Simulation summary

HfN in Fm-3m, No. 225, Sn diffusing by the vacancy mechanism, on the N sublattice, in a pair with one N vacancy by PBEsol on r2SCAN geometries (remark: the same calculation in r2SCAN missed its lab check) → extrinsic diffusion activation energy (fixed vacancy concentration) 2.92 eV
Ni2Al3 in P-3m1, In migration by the vacancy mechanism, starting from In on Ni's site and a vacancy of Ni, whose lowest pair has In moved to Al's site by PBEsol on r2SCAN geometries (remark: the same calculation in r2SCAN missed its lab check; an upper bound) → extrinsic diffusion activation energy (fixed vacancy concentration) 1.69 eV